At the ωB97M-V//ωB97X-D3(BJ) level, the unimolecular decomposition SrBr2⁻ → Br⁻ + SrBr in vacuum (remark: not checked against measurements) shows a dissociation energy D_0 of 2.16 eV.

At the r²SCAN+rVV10//rev-vdW-DF2 level, H2O_ads + O_ads → 2 OH_ads over TaSi2(10-12) with Si termination (remark: not checked against measurements; the surface itself rearranges) shows an energy change of the surface reaction, each species adsorbed on its own of -0.49 eV.

According to PBE0-D3(BJ)//ωB97X-D3(BJ), the gas-phase ion-pair formation e⁻ + ZrCl3(StBu) → ZrCl3⁻ + StBu⁺ (rearranged) + e⁻ (remark: not checked against measurements; a ground state's spin is unsure) has a minimum energy thermochemically required for the reaction at 0 K of 8.63 eV.

At the PBE0-D3(BJ)//ωB97X-D3(BJ) level, the gas-phase dissociative electron attachment e⁻ + ZnH(SiMe3) → Zn(SiMe3) + H⁻ (remark: not checked against measurements) shows a minimum energy thermochemically required for the reaction at 0 K of 2.44 eV.